Calculations on rhombohedral Sc2InAl2N5 (space group R-3m, rhombohedral) with GGA-PBE yield a lowest optical phonon frequency at Γ (imaginary shown as negative) of 107.3 cm⁻¹.

With PBE+D3(BJ), we obtain for Ta2W2Se5Te3 (space group P3m1) (-1.5% biaxial strain in the (0001) plane) an a-axis length of 3.356 angstrom, a c of 26.54 angstrom, a ρ of 9.666 g/cm³, an average nearest-neighbor distance of 2.631 angstrom, a shortest Se–neighbor distance in the first coordination shell of 2.539 angstrom and a longest Se bond length in the first coordination shell of 2.580 angstrom.